Calculations on Co-åkermanite (Ca2CoSi2O7) with harmonic phonons (r2SCAN+U, with PBEsol+U's Born charges) yield a r2SCAN+U frequency of the lowest zone-center optical mode (imaginary reported as negative) of 47 cm⁻¹, a highest zone-centre mode frequency from r²SCAN+U, neglecting LO–TO splitting of 1028 cm⁻¹, a min ω_ph(q) over cell-doubling q (r2SCAN+U, < 0 if imaginary) of -29 cm⁻¹, a lowest phonon frequency ω_min in r2SCAN+U (negative if imaginary, otherwise set to 0) of -35 cm⁻¹ and a maximum phonon frequency (r2SCAN+U) of 1083 cm⁻¹. With r²SCAN, we obtain for Ti5H in Cmmm a net magnetization of 0.00 μB/atom. With r²SCAN, we obtain for Cu2InAlTeS3 in P1 a lattice thermal conductivity along the a axis at 300 K from the Boltzmann transport equation with r2SCAN of 5.01 W m-1 K-1, a κ_L along b at 300 K (r2SCAN, phonon BTE) of 5.12 W m-1 K-1, a c-axis lattice thermal conductivity at 300 K from the Boltzmann transport equation with r2SCAN of 4.79 W m-1 K-1, a cutoff MFP giving half of the total lattice thermal conductivity at 300 K by the BTE with the r2SCAN meta-GGA of 140.4 nm, an isotopically pure average lattice thermal conductivity at 300 K (r2SCAN, BTE) of 5.07 W m-1 K-1 and a four-phonon scattering fraction for heat-carrying modes at 300 K from the Boltzmann transport equation with r2SCAN of 13.5 %. With HSE06+D3, we obtain for AgInGeSe4 in I-4 a net magnetization of 0.00 μB/atom. With r²SCAN, we obtain for CaLaPt8B2 in P6/mmm a formation energy from the elements of -0.85 eV atom⁻¹. Calculations on HgAu2GeTe3Se in Cm with r2SCAN+rVV10 yield a volume of 29.2 Å3/atom. With phonons at Γ and the response to a field (r2SCAN+rVV10), we obtain for Zn2TeS in Cm a DC dielectric constant specified in the AMSET settings of 9.8 and an effective polar optical phonon energy ħω_po of 34 meV. Calculations on GdCuO2 in R-3m with HSE06 yield a Λ at κ_cum/κ_L = 0.5 (HSE06 phonon BTE, 300 K) of 207.7 nm and a HSE06-BTE ratio of four-phonon to total scattering for heat-conducting modes at T = 300 K of 9.0 %. Calculations on LiTa3O8 in P21/c with r²SCAN yield a net magnetization of 0.00 μB/atom. Calculations on OsGe2 in C2/m with r²SCAN yield a spin polarization of the current (negative for minority spin) of 0.00 %, a minimum plasma frequency over all directions of 0.47 eV, a highest Drude plasma frequency along any direction of 1.07 eV, a resistivity × mean free path (ρλ) of 184.6 10⁻¹⁶ Ω m², a best-axis ρλ product of 105.7 10⁻¹⁶ Ω m² and a ρ × λ (worst-case axis) of 423.8 10⁻¹⁶ Ω m². Calculations on the (112) surface of Cu2BeSnTe4 in I-4 with r2SCAN+rVV10 (remark: may be polar) yield a surface energy σ of 0.51 J m⁻². With r²SCAN, we obtain for the (2 1 1) face of CsCl-type VFe a surface energy σ of 2.67 J m⁻².